First-principles data

gaseous Cu(acac)(py)⁻, doublet, anion of: (acetylacetonato)(pyridine)copper by ωB97X-D3(BJ) → center-to-ligand d_min(Cu–O) 1.932 Å, longest Cu–O distance from the central atom to a ligand 2.283 Å, Cu–N distance 1.895 Å, narrowest N–Cu–O angle 108 °, largest N–Cu–O bond angle 163 °, O–Cu–O angle 88 °